Simulation summary

Crystal & System & Theory & Mean bond length from Cu to the ligand's amide N [Å] & Average copper–water bond length [angstrom] & no. of H-bonds donated to outer H₂O & no. of H-bonds accepted from outer H₂O \\
\hline
aqueous [Cu(H2NSO3)(H2O)3] complex & roughly tetrahedral, singlet, ligand bound by 1 amide N; ligand, in any protonation state: sulfamate & B3LYP-D4/C-PCM with 12 explicit outer waters & 2.025 & 2.202 & 7 & 7 \\